Within r2SCAN, chlorine incorporated in place of oxygen in an amorphous oxide of In, Ga and Zn in the atomic ratio 1:4:1 (O position with first-shell Ga at 1.88, 1.89, 2.00 Å in the undefected host, EF at the CB minimum, (1/2)Cl2 and (1/2)O2 as energy references) (remark: a learned potential made the glass; not checked against measurements; one site in one model; may include the glass's own relaxation; the ion has left its site, so it's more like an interstitial near a neutral vacancy; includes a lasting rearrangement of the glass) is found to have a formation energy (charge -1) of 3.07 eV. Within rev-vdW-DF2, Rh(111) with adsorbed SiH4 and no other surface species or termination layer (coverage 1.01 per nm², reacted: split into SiH (on Rh) and 3 × H (on Rh), 3 Si-H bonds opened) is found to have a shortest bond from adsorbate Si to surface Rh of 2.29 Å. Within transition-state theory on optB88-vdW//r2SCAN+rVV10, the reaction MoOCl3* + H2 → MoHOCl2* + HCl on amorphous Al2O3 with 7.2 OH per nm², carrying the product of O-H* + MoOCl4 → O-MoOCl3* + HCl (1.11 nm² cell, gas at 10 Pa) (remark: not checked against measurements; one patch of a glass that a learned potential made; the slab has a lower form) is found to have a log10 of the net rate per site in s⁻¹, ignoring competing reactions (150 °C) of -9.5, a log10 of the net rate per site in s⁻¹, ignoring competing reactions (250 °C) of -7.2, a log10 of the net rate per site in s⁻¹, ignoring competing reactions (350 °C) of -5.7 and a log10 of the net rate per site in s⁻¹, ignoring competing reactions (450 °C) of -4.5. Within LDA, polar o-ZrO2 with 6.25% of the cations replaced by Ti (εxx = εyy = -1% referred to the polar phase's (111) plane, this phase's own lowest-energy orientation, one SQS realization, Zr30Ti2O64) (remark: not checked against measurements) is found to have a shortest edge of the pseudocubic cell of 4.974 Å, a middle edge of the pseudocubic cell of 4.994 Å and a longest edge of the pseudocubic cell of 5.179 Å. P21/c-phase HfO2 with 6.25% of cation sites Y, 3.12% of cation sites Ti and 1.56% of O sites vacant to compensate charge (zero stress, one Hf29Y2TiO63 special quasirandom structure (SQS)) was studied in HSE06 on r2SCAN+rVV10 geometries (remark: not checked against measurements), where its computed band gap (counting any defect levels) equals 4.3 eV. Within r2SCAN ΔSCF, an O atom (neighbours Ga at 1.81 Å (which has 4 O), Ga at 1.93 Å (5 O), Ga at 1.95 Å (5 O)) in amorphous Ga-Zn-O with Ga:Zn = 5:1 (quenched structure 2, no defects) (remark: not checked against measurements; a learned potential made the glass) is found to have a core-level O 1s binding-energy shift (relative to its element's mean in the defect-free film) of -0.15 eV. Within RPBE, P at the Σ5 (310)[001] symmetric tilt grain boundary in fcc Cu (one solute atom per 0.81 nm²) (remark: the same calculation in r2SCAN missed its lab check) is found to have a segregation energy from a substitutional site in bulk Cu (negative if bound) (most stable site) of -0.65 eV. Within r2SCAN on HSE06 geometries, interstitial Ti in beta-Si3N4 (space group P63/m) (charge +1, spin 3/2, about S6 symmetry, nucleus: Si with 4 N at 1.72 to 1.76 Å, 3.47 Å from the atom with the most spin, mean of 6 alike) is found to have a net spin on the atom (in its Voronoi cell) of 0.009 electrons. The initial uptake of triethylaluminium with no inhibitor on bare Cu(111) surface versus a methylated amorphous SiO2 surface used to model SiOCH, with 2.8 Si-CH3 and 1.4 OH per nm² (precursor partial pressure 10 Pa) was studied in transition-state theory on r2SCAN+rVV10 (no better than guessing on published processes) (remark: this method missed its lab check on sticking probabilities; first steps on ideal surfaces, not a film's selectivity; one patch of a glass that a learned potential made; the slab may have a lower form; this approach missed its lab check on selectivity; uptake on Cu(111) may be too high), where its log10 of the uptake rate on Cu(111) over that on SiOCH (150 °C) equals 0.0, its log10 of the uptake rate on Cu(111) over that on SiOCH (250 °C) equals -0.1 and its log10 of the uptake rate on Cu(111) over that on SiOCH (350 °C) equals -0.3. Within ωB97M-V//r2SCAN+rVV10, the reaction O-[C5H13O2Si]* + RuCp2 → O-Ru(C5H5)* + [C5H13O2Si]C5H5 (RuCp2 = bis(cyclopentadienyl)ruthenium) at a full inhibitor layer of trimethoxy(propyl)silane (bound by Si(nPr)(OMe)3 + H* → SiC5H13O2* + CH4O; 2.8 per nm²) on amorphous SiO2 with 4.1 OH per 100 Å² of surface (supercell area of 1.45 nm²) (remark: not checked against measurements; from a constrained structure, not a true saddle; one patch of a glass that a learned potential made; the slab has a lower form) is found to have a transition-state energy (relative to the separated reactants) of 4.75 eV and an activation barrier (from the adsorbed state) of 5.32 eV. Within ωB97M-V//r2SCAN+rVV10, the reaction O-H* + Ru(PhEt)(Et-chd) → O-Ru(PhEt)(Et-chd·H)* (Ru(PhEt)(Et-chd) = (1-ethyl-1,4-cyclohexadiene)(ethylbenzene)ruthenium) on amorphous WO3 with 4.1 OH per nm² (a model of tungsten's native oxide) (1.46 nm² cell) (remark: not checked against measurements; one patch of a glass that a learned potential made) is found to have a reaction energy (from the separated reactants to the adsorbed products) of -1.57 eV. Within DD-RSH-CAM, an interstitial manganese atom in MgO (space group Fm-3m) (remark: the guest may have taken a host atom's site) is found to have a distance from the Mn atom to its nearest neighbour, O (charge +4) of 1.81 Å. Within transition-state theory on ωB97M-V//r2SCAN+rVV10, the reaction AsH2C(CH3)3(g) → AsHC(CH3)3* + H* (dissociative adsorption) at the two atoms of one dimer (bare Ge and bare Ge) on otherwise hydrogen-covered silicon (001)-(2×1) surface (surface supercell of 2.36 nm²) (remark: r2SCAN+rVV10 missed its lab check on barriers) is found to have a log10 of the rate constant of crossing the barrier in s⁻¹ (from the adsorbed state, 400 °C) of 6.1, a log10 of the rate constant of crossing the barrier in s⁻¹ (from the adsorbed state, 600 °C) of 7.6, a log10 of the rate constant of crossing the barrier in s⁻¹ (from the adsorbed state, 800 °C) of 8.6 and a log10 of the rate constant of crossing the barrier in s⁻¹ (from the adsorbed state, 1000 °C) of 9.3. the reaction Ta(N(CH3)2)4(NH)* → Ta(N(CH3)2)4N* + H* on N-terminated ε-TaN(10-11) was studied in harmonic transition-state theory on optB88-vdW//rev-vdW-DF2 (remark: the same calculation in rev-vdW-DF2 missed its lab check on barriers), where its log10 of the forward rate constant in s⁻¹ (200 °C) equals 6.5, its log10 of the forward rate constant in s⁻¹ (300 °C) equals 7.6, its log10 of the forward rate constant in s⁻¹ (400 °C) equals 8.4 and its log10 of the backward rate constant in s⁻¹ (300 °C, per site at unit coverages) equals -1.5. Within HSE06, cobalt substituting for gallium in β-Ga2O3 (charge -1, spin 3/2, on the Ga site with 6 O at a mean 2.00 Å, about Cs symmetry, nucleus: Ga with 4 O at 1.81 to 1.87 Å, 3.34 Å from the atom with the most spin, mean of 2 alike) (remark: the isotropic part lacks core polarization) is found to have a principal ⁶⁹Ga hyperfine value (smallest in size) of 1.91 MHz, a principal ⁶⁹Ga hyperfine value (middle in size) of 2.57 MHz and a principal ⁶⁹Ga hyperfine value (largest in size) of 3.38 MHz. Within PBE0-D3(BJ)//ωB97X-D3(BJ), the gas-phase dissociative ionization e⁻ + RhCp2 → RhCp⁺ + Cp + 2 e⁻ (remark: not checked against measurements) is found to have a thermochemical threshold energy at 0 K of 10.26 eV. Within rev-vdW-DF2, the reaction Al(CH3CH(CH2)CH3)* → Al* + CH3CH(CH2)CH3* on Al/Ir-terminated IrAl(110) (remark: this method missed its lab check; a much lower path may exist) is found to have an activation barrier from the adsorbed reactant of 1.55 eV. Within r2SCAN+rVV10, (diethylamino)trimethylsilane adsorbed on bare Mo(110) (1.12 nm² cell) is found to have a shortest distance from the molecule's N to the surface's Mo of 2.62 Å, an elongation of the molecule's most stretched Si-N bond on adsorption of 5 % and a net Bader charge of the adsorbed molecule of -0.13 e. Within r2SCAN, Au (space group Fm-3m) (in shear on (001) along [100], other stresses relaxed) (remark: so low a stress is rough, and there may be a later peak) is found to have a true shear stress (at 7% shear strain) of 0.91 GPa and a true shear stress (at 10.5% shear strain) of 0.67 GPa. Within ωB97X-D3(BJ), the gas-phase abstraction Co(tmeda)Cl2 + H → Co(CH3N(CH3)CH2CHN(CH3)CH3)Cl2 + H2 (tmeda: tetramethylethylenediamine) is found to have a C-H distance (reacting bond in the first reactant) of 1.11 Å, a C-H Mayer bond order (reacting bond in the first reactant) of 0.93, a Hirshfeld charge on the Co in the first reactant of 0.26 e and a Hirshfeld charge on the C at the reaction site in the first reactant of -0.02 e. Within r2SCAN+rVV10, tetragonal (P42/nmc) ZrO2 with Sr on 3.12% of the cation sites and Mo on 3.12% of the cation sites (stress-free, one quasi-random Zr30SrMoO64 cell) (remark: not checked against measurements) is found to have a shortest edge of the pseudocubic cell of 5.097 Å, a middle edge of the pseudocubic cell of 5.109 Å and a longest edge of the pseudocubic cell of 5.216 Å. The reaction H* + H* → H2(g) (recombinative desorption) at the two atoms of one dimer (Si-H and Si-H) on Si(001)-2x1:H (surface supercell of 2.36 nm²) was studied in RPBE//r2SCAN+rVV10 (remark: r2SCAN+rVV10 missed its lab check on barriers), where its activation barrier equals 2.54 eV and its reverse barrier (from the adsorbed products) equals 0.67 eV. Mn on Si's site in 4H-SiC (space group P63mc) (on the hexagonal site of Si, net spin 2 μB at charge +1 and 3 μB at charge 0) was studied in DD-r2SCAN (remark: such values missed their lab check), where its relaxation energy (charge +1, from the geometry of charge 0) equals 0.35 eV, its Huang Rhys factor (charge +1, from the geometry of charge 0) equals 5.1, its effective phonon energy (charge +1, along the +1/0 configuration coordinate) equals 61 meV, its relaxation energy (charge 0, from the geometry of charge +1) equals 0.40 eV, its Huang Rhys factor (charge 0, from the geometry of charge +1) equals 5.5 and its effective phonon energy (charge 0, along the +1/0 configuration coordinate) equals 64 meV. the gas-phase dissociative electron attachment e⁻ + SiH2(nPr) → SiH(nPr) + H⁻ was studied in B2GP-PLYP-D3(BJ)//ωB97X-D3(BJ) (remark: not checked against measurements), where its thermochemical threshold energy at 0 K equals 2.35 eV.